DFT results

rev-vdW-DF2 run on surface-mediated loss of the CH3N(CH2)CH2CH2N(CH3)CH3 ligand, Co(CH3N(CH2)CH2CH2N(CH3)CH3)* → Co* + CH3N(CH2)CH2CH2N(CH3)CH3*, on Al/Co-terminated CoAl(110) (remark: this method puts whole depositions too far uphill; the program warned about an electronic state) finished: reaction energy (each species adsorbed separately) = 0.44 eV
r2SCAN on r2SCAN+rVV10 geometries run on a-Si3N4 surface at coverages of 4.3 nm⁻² for NH2 and 4.3 nm⁻² for NH, O atom (in a molecule with no bond to the surface; bonded to C; accepting an H bond from N) of intact adsorbed HCOOH, θ = 0.86 nm⁻² (remark: one small patch, and a learned potential made the glass; the surface is metastable, as it has a lower form; less sure, as electrons probably drifted into a level that the hole pulls down) finished: Bader charge of O (with the core hole, counting its charge) = -0.68 e, adsorbate's gain of Bader electrons with the core hole (which overstates the charge transfer) = 0.18
RPBE//rev-vdW-DF2 run on VSi2 (space group P6222), (10-10) surface plane, outer planes as cut: V2/Si/Si2/V at depths of 0.0/0.7/1.3/2.0 Å (remark: not checked against measurements) finished: surface energy (at mid-range chemical potentials) = 2.90 J/m2
transition-state theory on optB88-vdW//r2SCAN+rVV10 run on bare C54-TiSi2(001), reaction MoO2Br2 → MoOBr2* + O*, 1.57 nm² cell, gas at 10 Pa (remark: r2SCAN+rVV10 missed its lab check on sticking probabilities; a higher saddle may lie on the way; includes a rearrangement of the surface; other bonds change too; the slab has a lower form; with estimated vibrations) finished: log10 of the rate constant of the reaction from the adsorbed state in s⁻¹ (250 °C) = 9.9
r2SCAN + Landauer transport run on C in the Σ = 5 (310) symmetric tilt boundary of fcc Cu, tilt axis [001], interstitial, 2.47 solute atoms/nm² (remark: this method missed its lab check on pure metals' clean boundaries) finished: specific resistance added to the clean boundary's = 0.336 fΩ m², specific resistance = 0.489 fΩ m², mean electron reflection probability = 35.9 %, Landauer conductance per area = 0.7333 ×10¹⁵ S/m²
rev-vdW-DF2 on r2SCAN+rVV10 geometries run on a-SiO_x with x = 1.5 (simulation cell: Si44O66), reaction Si-O + H2O → Si-OH + H-O of one molecule with one Si-O bond, via the lowest-energy TS located among the bonds studied (remark: barely checked against measurements; the glass is a bond-switching model; probably about 0.2 eV too low, to judge by coupled cluster on molecules) finished: activation barrier (from the molecule's lowest state beside the bond) = 0.75 eV
PBEsol (partly with r2SCAN force constants) + T-matrix and Boltzmann transport run on cubic diamond (C), Fe_i center, charge state +1, 1 unpaired electron, free-carrier scattering neglected, defect concentration 1 × 10²⁰ cm⁻³ (remark: the same calculation in r2SCAN missed its lab check on dopants that give free carriers; leaves out scattering by the defect's spin or reorientation; from a small supercell, whose images affect the defect strongly) finished: mean phonon-defect scattering rate (4 THz) = 3.3 ns⁻¹, mean phonon-defect scattering rate (6 THz) = 38 ns⁻¹, mean phonon-defect scattering rate (8 THz) = 480 ns⁻¹, mean phonon-defect scattering rate (12 THz) = 180 ns⁻¹, mean phonon-defect scattering rate (16 THz) = 220 ns⁻¹, mean phonon-defect scattering rate (24 THz) = 200 ns⁻¹
scalar-relativistic r2SCAN run on single gas-phase pair of neutral Zr and Lu atoms, for the lowest state found, signed by the polarity of the lutetium end finished: dipole moment (1.4 Å apart) = -0.21 D, dipole moment (1.5 Å apart) = -0.15 D, dipole moment (1.6 Å apart) = -0.05 D, dipole moment (1.8 Å apart) = 0.04 D, dipole moment (2 Å apart) = -0.87 D, dipole moment (2.2 Å apart) = -1.37 D
HSE06 on r2SCAN+rVV10 geometries run on polar orthorhombic (Pca21) Hf0.5Zr0.5O2 with Ti on 12.5% of the cation sites, zero pressure, single Hf14Zr14Ti4O64 SQS realization, uniform (no nucleation or domain walls) switching through the tetragonal phase (remark: not checked against measurements; the tetragonal structure is distorted) finished: switching barrier = 43.6 meV per formula unit
HSE run on wurtzite AlN (space group P63mc), B on Al's site next to a vacancy of Al, in the lowest form on its migration path (remark: a rival form or path lies close; not checked against measurements) finished: lowest principal value of the elastic dipole (positive if it expands the crystal) (charge -3, Fermi level at the valence band top) = -26.8 eV, middle principal value of the elastic dipole (positive if it expands the crystal) (charge -3, Fermi level at the valence band top) = 6.9 eV, highest principal value of the elastic dipole (positive if it expands the crystal) (charge -3, Fermi level at the valence band top) = 13.2 eV
r2SCAN + one-dimensional multiphonon theory with HSE06 coupling run on InGaZnO4 (space group P2/m), vanadium (V, which isn't a vacancy) on Ga's site, with its cations ordered, net spin 1 μB at charge +1 and 2 μB at charge 0 (remark: the carrier changes its orbital on the way; one charge would lose its carrier to a band; depends on where the coupling is taken; such values missed their lab check badly, and real capture can be far faster) finished: direct multiphonon capture cross-section at 300 K (hole capture at charge 0) = 6.7e-20 cm²
ωB97M-V//ωB97X-D3(BJ) run on gaseous AlMe(SiMe3), name: methyl(trimethylsilyl)aluminium (remark: not checked against measurements) finished: vertical ionization energy = 6.32 eV, adiabatic ionization energy = 5.51 eV, vertical electron affinity = 0.66 eV, adiabatic electron affinity = 1.13 eV, anion vertical detachment energy = 1.44 eV
r²SCAN run on amorphous In-Ga-Zn-O (In:Ga:Zn = 2:1:1), In atom (neighbours O at 2.07, 2.09, 2.12, 2.15, 2.33 and 2.39 Å; nearest metal In at 3.33 Å; 2.85 Å from the defect) at interstitial H (charge +1; as a hydroxyl; nearest metals In at 2.6 Å, In at 2.8 Å, In at 2.8 Å, In at 3.0 Å and Ga at 3.1 Å) (remark: not checked against measurements; a learned potential made the glass; without the cell's charged background, about 0.2 eV higher per unit of positive charge; with the core hole its sign may differ) finished: initial-state In 1s binding-energy shift (relative to its element's mean in the defect-free film) = -0.13 eV, initial-state In 1s binding-energy shift (relative to the same atom without the defect) = 0.36 eV
transition-state theory on r2SCAN on r2SCAN+rVV10 geometries run on glassy Ga2O3, one H2O molecule (remark: not checked against measurements; a learned potential made the glass; for the intact gas, which may also react with the glass; may be too low, as a cell with no path isn't counted; uncertain by an order of magnitude or more; a real film may be far more permeable; in some cells the gas reacts beyond the saddle, or one of the path's saddles is unconfirmed, so the barrier may be too low) finished: log10 of the permeability in mol/(m s Pa) (dilute gas, 25 °C, median from one cell) = -58.1, log10 of the permeability in mol/(m s Pa) (dilute gas, 200 °C, median from one cell) = -42.7, log10 of the permeability in mol/(m s Pa) (dilute gas, 400 °C, median from one cell) = -35.0
transition-state theory on r2SCAN+rVV10 run on Si0.5Ge0.5(100)-(2×1) with the dangling bond of each dimer atom saturated by one H, reaction Ge-H* + HfCl4 → Ge-HfCl3* + HCl, 10 Pa gas pressure, 1.22 nm² cell (remark: this method missed its lab check on sticking probabilities; one random arrangement of the alloy; with estimated vibrations) finished: log10 of the prefactor of the reaction from the adsorbed state in s⁻¹ (250 °C) = 13.1, log10 of the rate constant of the reaction from the adsorbed state in s⁻¹ (250 °C) = -0.6
RPBE//rev-vdW-DF2 run on AlH3 adsorbed on the Rh(111) surface (remark: the same calculation in rev-vdW-DF2 missed its lab check) finished: adsorption energy (negative if bound) = -3.10 eV, formation energy (against Al(s) and H2(g)) = -1.80 eV